Calculated properties

Hf₅N₆Zr in #10, uniaxial strain ∥ [010]: +0.5% | DFT-PBEsol | calculated band gap 0.0 eV
MoO₅Zr in #6, +0.5% biaxial strain parallel to (010) | revPBE | volume 14 Å³/atom
Al2Sn in I4/mmm | rev-vdW-DF2 (remark: doubtful: it relaxed to a cell whose proportions differ from the given one's by over 8%) | bulk modulus 50 GPa
CoFe₄Mn₂Ni in #160, with the lattice vectors of Fe₄CoPt₂Ni | DFT (LDA) | mean distance to the nearest neighbour 2.466 Å | mean distance from the Mn site to its 14 nearest neighbours 2.658 Å
AgCu in #123, uniaxial strain ∥ [001]: -3% | DFT-PBEsol | calculated band gap 0.0 eV
InN₄Sc₃ in #166 | DFT (LDA) (remark: doubtful: it includes the strain energy of another functional's geometry) | formation energy -1.7 eV/atom
FeGeSn in #46, opposite spins on successive (001) layers | DFT (r2SCAN) (remark: doubtful: it includes the strain energy of another functional's geometry) | energy relative to the ferromagnetic start -79.38 meV per Fe atom
Co2HfSi2 in I4/mmm, +1.6% biaxial strain in the (001) plane | DFT-PBE | volume 14 Å³/atom
Ti in Im-3m | DFT (LDA) | density of states within about 0.2 eV of the Fermi level 2.019 states/eV per atom | mean Fermi velocity 3.231 10⁵ m/s
MnS₂ in #58, uniaxial strain ∥ [100]: -1.5% | SevenNet-l3i5 (machine-learned potential) | energy relative to the unstrained cell 1.610 meV/atom | uniaxial stress, positive in tension -2.410 GPa
FeGePdSi in #4 | PET-OMat-S (machine-learned potential) | shear modulus (Hill average) 54.87 GPa | Young's modulus (Hill average) 143.5 GPa | Poisson's ratio (Hill average) 0.307 | longitudinal speed of sound in a polycrystal 4.930 km/s | transverse speed of sound in a polycrystal 2.600 km/s | elastic Debye temperature 363.9 K
AlB2P2As in I-4m2 | PET-OMAD-S (machine-learned potential) (remark: without LO-TO splitting) | highest zone-center phonon frequency 687 cm-1
GeSnTe₂ in #123, +2% biaxial strain parallel to (100) | DFT-PBEsol | lattice constant c 6.245 Å | density 6.316 g/cm³ | mean distance to the nearest neighbour 3.067 Å | shortest distance from Sn to its first shell of neighbours 3.067 Å | longest distance from Sn to its first shell of neighbours 3.122 Å | strain normal to the (100) plane -1.121 %
Hg₂La in #191 | MACE-MPA-0 (machine-learned potential) (remark: without LO-TO splitting) | highest zone-center phonon frequency 109 cm-1
C₅Hf₂Ta₃ in #166, uniaxial strain ∥ [1-100]: +0.5% | DFT-PBEsol | density of states within about 0.2 eV of the Fermi level 0.255 states/eV per atom | energy relative to the unstrained cell 0.370 meV/atom | uniaxial stress, positive in tension 2.486 GPa
O₄SiTi in #173, with the lattice vectors of GeSiO₄ | DFT-PBEsol | hole mass (harmonic mean over directions) 2.132 m_e